Within WC, CaNi3Si2 (P6/mmm) (+1% biaxial strain in the (10-10) plane) is found to have a calculated energy band gap of 0.00 eV.
Within vdW-DF-C09, Hf5Al2C3 (R-3m, rhombohedral) is found to have an electronic density of states near the Fermi level (within about 0.2 eV) of 0.243 states/eV per atom.
Within r2SCAN+D3(BJ), Al2Si4S11 (P-1, triclinic) is found to have an electron effective mass m* of 0.95 m_e.
TiFePd2 (I4/mmm, tetragonal) was studied in LDA, where its ΔE_f equals -0.42 eV per atom.
Mo2TiCrN4 (Imma, orthorhombic) was studied in r²SCAN (remark: doubtful), where its ρ_calc equals 7.417 g/cm3, its average distance from each atom to its closest neighbor equals 2.104 Å, its lattice constant a equals 5.975 Å, its cell parameter along the b axis equals 6.119 Å, its c equals 8.520 Å and its mean bond length between the Mo site and its 6 nearest neighbours equals 2.185 Å.
Within GGA-PBEsol, As3N5 (C2/c) is found to have a volume of 15.4 A^3/atom.
pyrochlore Lu2V2O7 (magnetic moments reversed on every other (001) plane) was studied in GGA-PBEsol, where its volume equals 10.9 A^3/atom.
YbNi2Ge2 (I4/mmm, tetragonal) (under uniaxial strain of +1.5% in the [001] direction) was studied in r2SCAN+rVV10, where its volume equals 15.7 A^3/atom.
Within r²SCAN, Zn2In2GaGe (P-1) (P-1 order with 33% unlike pairs) is found to have a calculated energy band gap of 0.00 eV.
Within GGA-PBEsol, Co3Ni3Sn2 (R3m, rhombohedral) is found to have a ΔE_f of -0.02 eV per atom.
CuWS4 (P2/c, monoclinic) (under an applied pressure of 6 GPa) was studied in GGA-PBEsol, where its electronic density of states near the Fermi level (within about 0.4 eV) equals 0.482 states/eV per atom.
Within LDA, CrMn2AuN (P4/mmm) (remark: doubtful) is found to have a magnetization M of 0.66 μB/atom.
Within r²SCAN, Cr2VNb2N5 (P-1, triclinic) (P-1 site ordering) is found to have a ρ_calc of 6.957 g/cm3, an average distance from each atom to its closest neighbor of 2.075 Å, a lattice constant a of 5.224 Å, a cell parameter along the b axis of 6.047 Å and a c of 6.834 Å.
BaCdAsF (P4/nmm, tetragonal) (under uniaxial strain of -1.5% in the [001] direction) was studied in GGA-PBEsol (remark: doubtful), where its total (electronic + ionic) dielectric constant equals 19.2.
LuAgCuAl (F-43m) was studied in PET-OMat-S (machine-learned potential), where its lowest zone-centre optic mode frequency (negative when imaginary) equals 97.70 cm^-1.
SrCu2O3 (Cmmm, orthorhombic) was studied in r²SCAN, where its electronic density of states near the Fermi level (within about 0.2 eV) equals 0.309 states/eV per atom.